gaseous MoSCl2⁻, quartet, anion of: dichlorosulfidomolybdenum
functional: B2GP-PLYP-D3(BJ)//ωB97X-D3(BJ)
remark: the doublet is spin-contaminated, so the true gap may differ much
electronic energy of the doublet relative to the quartet: 0.35 eV

amorphous SiCN:H with a hydrogen content of 39 at.% (simulation cell Si36N22C28H54), reaction Si-CH3 + HCl → Si-Cl + CH4 of one molecule with one Si-CH3 bond, single representative site, Si-C length 1.87 Å, attacked Si coordination 1 H + 3 C, leaving C coordination 3 H + 1 Si, angles at C of 105, 113 and 114 deg to the bond
functional: r2SCAN+rVV10
remark: the glass is a bond-switching model; the highest of 2 saddles; a higher saddle may lie on the way
zero-point correction to the transition-state energy (relative to the free gas and the empty glass): 0.00 eV

InAl7N8 (space group Cm), interstitial Ti, an ordered alloy
functional: DD-RSH-CAM
remark: a lower state may be missing; this method missed its lab check on levels
zero phonon line (hole capture at charge +2): 2.66 eV
relaxation energy (hole capture at charge +2): 0.85 eV
mean phonon energy (hole capture at charge +2): 83 meV
lower bound on the Huang Rhys factor (hole capture at charge +2): 10.3
classical barrier to nonradiative capture (hole capture at charge +2): 0.96 eV
emission peak if radiative (hole capture at charge +2): 1.81 eV

amorphous SiO2 with 4.1 OH per nm², reaction O-H* + Hf(MeCp)2Me(OMe) → O-Hf(MeCp)2Me* + MeOH (Hf(MeCp)2Me(OMe) = methoxo(methyl)bis(methylcyclopentadienyl)hafnium) at a full inhibitor layer of acetic acid (bound by AcOH + OH* → C2H3O2* + H2O; 3.4 per nm²), less one molecule per cell,, 1.45 nm² cell, gas at 10 Pa
functional: transition-state theory on rev-vdW-DF2//r2SCAN+rVV10
remark: not checked against measurements; one patch of a glass that a learned potential made; the slab has a lower form; with estimated vibrations
log10 of the net rate per site in s⁻¹, ignoring competing reactions (150 °C): -4.0
log10 of the net rate per site in s⁻¹, ignoring competing reactions (250 °C): -4.0
log10 of the net rate per site in s⁻¹, ignoring competing reactions (350 °C): -4.0